{"formula": "GaAlIn6As6P2", "sg": "I4/mmm, no. 139", "xc": "MS1", "remark": "doubtful: it includes the strain energy of another functional's geometry", "mixing energy relative to In3GaAs3P and In3AlAs3P in the P4/mmm structure [meV atom⁻¹]": 0.962}